First-principles data

Crystal; Method; Result
Cr(110) on Zr-ended ZrB2(0001) (aluminium diboride structure); r2SCAN+rVV10; "work of separation W_sep 4.65 J m-2; Wad (capped at 2γ_metal) 4.65 J m-2; Young's contact angle 61 °; interfacial distance 2.56 Å"
ZrMo2 contact to F-terminated diamond(111); DFT (r2SCAN); interface energy per unit area -3.33 J m-2
HfO2(100) (Pca21) on a NiTiO3(10-11) (R-3) substrate; r2SCAN+rVV10; "work of separation W_sep 1.77 J m-2; shortest interatomic distance across the interface 1.96 Å; interface dipole 0.96 eV"
Hg0.3125Cd0.6875S0.75Se0.25/MgSTe (Te fraction 0.375) heterostructure on a (001) Zn0.1875Mg0.8125Se substrate; HSE06 + spin-orbit coupling; "ΔEc (MgS0.625Te0.375 relative to Hg0.3125Cd0.6875S0.75Se0.25) 1.830 eV; ΔEv (Hg0.3125Cd0.6875S0.75Se0.25 relative to MgS0.625Te0.375) -0.355 eV; calculated bandgap of Hg0.3125Cd0.6875S0.75Se0.25 1.251 eV; calculated bandgap of MgS0.625Te0.375 2.725 eV"